formula, symmetry, case, theory, remark, mean atomic volume [Å³ per atom]
MgHg2Be2Te5, I-4m2, -, PBEsol, -, 28.9
YV2Ru3, "P4/mmm, No. 123", at 3 GPa, MACE-MPA-0 (machine-learned potential), -, 15.5
NaAg2TlSe2, "P-3m1, No. 164", -, GAM, -, 28.2
In4AlP4As, "R3m, No. 160", -, PBEsol, -, 24.9
Ga5As2Sb3, "I-4m2, No. 119", -, r2SCAN, -, 26.3
TiPtTe4, "P2/m, No. 10", at 4 GPa, r2SCAN+D3(BJ), -, 24.7
Ba2AgAuIn, Pmmn, -, r2SCAN, -, 31.1
Mn2CoSn, "F-43m, No. 216", at 20 GPa, OFR2, doubtful, 11.9
Fe-langasite Sr3Fe3Si2NbO14, -, spins parallel, r2SCAN, -, 13.4
BaB2PbO6, "R-3, No. 148", -, PBEsol, -, 13.7
Zr2Ti2W3N7, "R3m, No. 160", -, r2SCAN, -, 10.5
PdCo3Ni3, R3m, -, SevenNet-0 (machine-learned potential), -, 11.8
C12H4F4Cl2Se2, P-1, -1.5% uniaxial strain along [010], r2SCAN+D3(BJ), -, 13.3
KTiSe2, "C2/c, No. 15", -, PBEsol, -, 29.5
NbCo3, "R-3m, No. 166", -, r2SCAN, -, 11.7
KCN, R3m, -, HSE06, -, 20.1
MgCdZn4Te6, "Cm, No. 8", -, MACE-MPA-0 (machine-learned potential), -, 31.8
CuHSe, "Ama2, No. 40", -, PET-OMAD-S (machine-learned potential), -, 14.2
Mg3Zn3S2Se4, "P3m1, No. 156", at 4 GPa, PBEsol, -, 21.7
Bi2CF2, "P-3m1, No. 164", -, PBEsol, -, 16.7
SrCaPd2O6, "Amm2, No. 38", -0.8% uniaxial strain along [010], MACE-MPA-0 (machine-learned potential), -, 12.1
PdTl2Br4Cl2, "I4/mmm, No. 139", -, PET-OMAD-S (machine-learned potential), -, 27.2
Ag3AuCd2O8, "P-1, No. 2", -, r2SCAN, -, 12.5
Sn6H16O4P2, "P-1, No. 2", -, rVV10, -, 15.0
Sr3Zn6Al3SiGe2, C2, -, r2SCAN, -, 19.9
Au2CdSnS4, I-42m, -, LDA, -, 23.0
FePd6Cu, P4/mmm, -, HSE06, doubtful, 14.4
GaB2As3, P63mc, -, PBEsol, -, 16.4
Pd2HfGe2, "I4/mmm, No. 139", -, r2SCAN, -, 16.7
RuBi2, "Fm-3m, No. 225", -, PBEsol, -, 23.9
Mg2Ga2O5, "P63/mmc, No. 194", -, PBEsol, -, 11.0
Cs2TlCrF6, "Fm-3m, No. 225", -, HSEsol, -, 18.8